Calculated properties

## Ba2PdH4 (space group Pnma)
r²SCAN results
formation energy: -0.63 eV/atom